Calculated properties

crystal; symmetry; system; observed; functional; result
NbMoB; Cmcm; -; -; BEEF-vdW; density of states within about 0.2 eV of the Fermi level 0.417 states/eV per atom
Co2Pd2GeSi; P4mm; -; -; TM; "density of states within about 0.2 eV of the Fermi level 0.743 states/eV per atom; spin polarisation near the Fermi level -69.47 %; largest spin moment on one atom 1.160 μB"
Fe4Pd3; I4/mmm; -; -; r2SCAN; "density of states within about 0.2 eV of the Fermi level 0.635 states/eV per atom; spin polarisation near the Fermi level -61.09 %; largest spin moment on one atom 3.142 μB"
D0a MoNi₃; -; (001) in-plane biaxial strain of +2.4%; -; MS0; density of states within about 0.2 eV of the Fermi level 0.768 states/eV per atom
CoNi3; I4/mmm; -; CoNi3 (Fm-3m): ordered moment = 1.9 μB (for Co, neutron diffraction); HSE06; "density of states within about 0.2 eV of the Fermi level 0.412 states/eV per atom; spin polarisation near the Fermi level -49.38 %; largest spin moment on one atom 2.084 μB"
Pt7Al; Fm-3m; on the lattice of Hg7Al; -; HISS; density of states within about 0.2 eV of the Fermi level 1.201 states/eV per atom
MgLuAg2; P4/mmm; -; -; PBEsol; "density of states within about 0.2 eV of the Fermi level 0.509 states/eV per atom; mean Fermi velocity 6.641 10⁵ m/s; shear modulus (Hill average) 30.06 GPa; Young's modulus (Hill average) 79.49 GPa; elastic constant C11 92.44 GPa; elastic constant C12 62.04 GPa"
Cr3Si-type Nb₃Pt; -; -; -; HSE06; density of states within about 0.2 eV of the Fermi level 0.945 states/eV per atom
Mg5Zr3; I4/mmm; -3% biaxial strain in the (001) plane; -; r2SCAN; "density of states within about 0.2 eV of the Fermi level 0.872 states/eV per atom; energy relative to the unstrained cell 7.768 meV/atom; mean in-plane stress, positive in tension -2.345 GPa"
Ba2AuAg3Ge4; P-4m2; -; -; AM05; density of states within about 0.2 eV of the Fermi level 0.483 states/eV per atom
hexagonal Nb₃Ni₂; P6₃/mmc, No. 194; -; -; LDA; density of states within about 0.2 eV of the Fermi level 1.290 states/eV per atom
Ce2RhCuGe4; Amm2; -; -; vdW-DF2; "density of states within about 0.2 eV of the Fermi level 1.602 states/eV per atom; spin polarisation near the Fermi level 63.53 %; largest spin moment on one atom 0.589 μB"
orthorhombic In₃As₂Sb; Immm, No. 71; +3% (001) biaxial strain, out-of-plane dimension fixed; -; PBEsol; "density of states within about 0.2 eV of the Fermi level 0.594 states/eV per atom; energy relative to the unstrained cell 17.69 meV/atom; mean in-plane stress, positive in tension 3.598 GPa"
orthorhombic NbHf₂TaSi₄; Pmmm, No. 47; -; -; PBEsol; density of states within about 0.2 eV of the Fermi level 0.471 states/eV per atom
Ti3FeS6; R-3; -; -; PBEsol; density of states within about 0.2 eV of the Fermi level 0.497 states/eV per atom
Cd2SeTe; P4/nmm; +3% uniaxial strain along [100], other dimensions held; -; r2SCAN; "density of states within about 0.2 eV of the Fermi level 0.247 states/eV per atom; energy relative to the unstrained cell 5.524 meV/atom; uniaxial stress, positive in tension 2.495 GPa"